Calculated properties

Task: estimate the DFT-HSE06 result for the Al(Ga)–N(i) pair in GaN (charge 0, spin 1/2, about C1 symmetry, nucleus: Ga with 4 N at 1.91 to 1.95 Å, 2.49 Å from the atom with the most spin) (remark: the isotropic part lacks core polarization).
Answer: A_iso(⁶⁹Ga) 170 MHz and Ga-69 dipolar hyperfine constant A_dip (A∥ = A_iso + 2A_dip) 19.7 MHz